Computed values

Q: What does r2SCAN give for MgTi4N5 (I4/m, #87)?
A: The calculated density is 5.00 g cm⁻³, the decomposition energy ΔEd (compound minus competing phases) is -2 meV/atom, the cohesive energy (E_coh) is 6.25 eV per atom and the density of states at the Fermi level is 0.26 per eV per atom.